Computed values

Be3Os2Fe (space group P6_3/mmc, No. 194) by DFT (r2SCAN) -> computed SOC-corrected band gap 0.00 eV
Au3Sr2Ge (space group Pmm2, No. 25) by DFT (r2SCAN) -> computed SOC-corrected band gap 0.00 eV
La3GeTe2 (space group C2/c) by hybrid DFT (HSE06) -> computed SOC-corrected band gap 0.00 eV
AlAu6Cu2 (space group C2/m, No. 12) by DFT (r2SCAN) -> computed SOC-corrected band gap 0.00 eV
BiSrAs (space group P2_1/m, No. 11) by r²SCAN+rVV10 -> computed SOC-corrected band gap 0.00 eV
NaTa3N5 (space group Cmcm) by hybrid DFT (HSE06) -> computed SOC-corrected band gap 0.00 eV
IrCuGa2 (space group Cmme) by DFT (r2SCAN) -> computed SOC-corrected band gap 0.00 eV
Ga4IrY (space group Pmma, No. 51) by DFT (r2SCAN) -> computed SOC-corrected band gap 0.00 eV